According to rev-vdW-DF2, the reaction CH3CH(CH3)OH* → CH3CH(CH2)OH* + H* on Ir(111) precovered with 2.9 PF3 per nm² (1.03 nm² cell) has a C-H distance in the transition state (breaking bond) of 1.47 Å, a magnitude of the transition state's imaginary frequency (rigid slab) of 784 cm-1, a net Bader charge on the adsorbate in the transition state of 0.17 e and a zero-point correction to the forward barrier of -0.12 eV.

At the LAK on r2SCAN geometries level, an O atom (bonded to 1 In, 1 Ga and 2 Zn; 2.39 Å from the defect) at an O vacancy with one H 3.1 Å away (charge -1; as H on metal; the missing O was bonded to 1 In, 1 Ga and 2 Zn; the metals nearest to the vacant site are In at 1.7 Å, In at 2.1 Å, Zn at 2.2 Å, Ga at 2.7 Å and Zn at 3.2 Å) in amorphous In-Ga-Zn oxide (In:Ga:Zn = 1:1:2) (remark: such values missed their lab check; a learned potential made the glass; metals trap two of the electrons, and in HSE06 such forms are almost never as stable as charge +1; includes a lasting rearrangement of the glass) shows a quadrupole coupling C_Q of ¹⁷O of 3.05 MHz.

At the r2SCAN+rVV10 level, a free-standing (101) film of 8 cation layers cut from polar orthorhombic (Pca21) ZrO2 (polar axis c, with 3 H2O taken up on each face per 37 Å² cell) (remark: not checked against measurements; includes the effect of the field from its faces' net charge; it may have no barrier to the lower form; only metastable) shows an excess stress per face along the cell's 5.06 Å edge (positive if tensile) of -1.10 N/m, an excess stress per face perpendicular to the cell's 5.06 Å edge (positive if tensile) of -0.31 N/m and a magnitude of the shear excess stress per face along the cell's 5.06 Å edge of 0.64 N/m.

According to HSE06 on r2SCAN geometries, a Zn atom (bonded to 5 O; 3.50 Å from the defect) at interstitial H (charge -1; as H on metal; nearest metals Ga at 1.7 Å, Zn at 1.7 Å, Ga at 2.4 Å, In at 2.9 Å and In at 2.9 Å) in amorphous indium gallium zinc oxide with an atomic ratio of In:Ga:Zn = 3:2:1 (remark: such values missed their lab check; a learned potential made the glass; usually not the lowest form at this charge) has a quadrupole coupling C_Q of ⁶⁷Zn of 4.9 MHz.